DFT results

| Crystal | Symmetry | Case | Method | Result |
|---|---|---|---|---|
| SrCo2Ga2 | P4/nmm | - | MACE-MPA-0 (machine-learned potential) | C44 34.10 GPa; Poisson's ratio (Voigt–Reuss–Hill average) 0.323; longitudinal sound velocity vl (polycrystalline) 4.061 km/s; polycrystalline transverse sound velocity 2.078 km/s; θD from the mean sound velocity 265.4 K |
| Ga4InPAs4(0 1 0) surface | Imm2, #44 | 4.0 Å film | HSE | EA 3.41 eV |